First-principles data

[r²SCAN] a-InGaZnO4 (cooling rate 3 K/ps), Zn atom (bonded to 4 O at 1.88 to 2.09 Å), melt-quench model no. 7, without defects (remark: such values missed their lab check; a learned potential made the glass): ⁶⁷Zn quadrupole coupling constant (C_Q) = 23.2 MHz, electric field gradient asymmetry parameter = 0.65
[r²SCAN] amorphous oxide with a metal composition of In:Ga:Zn = 1:2:1, Zn atom (bonded to 4 O; 3.67 Å from the defect) at an O vacancy (charge 0; the missing O was bonded to 2 Ga and 1 Zn; nearest metals Ga at 1.5 Å, Ga at 1.6 Å, Zn at 2.1 Å, Zn at 3.4 Å and Ga at 3.5 Å) (remark: such values missed their lab check; a learned potential made the glass; the sign means little, as η is near 1): ⁶⁷Zn quadrupole coupling constant (C_Q) = -24.8 MHz, electric field gradient asymmetry parameter = 0.94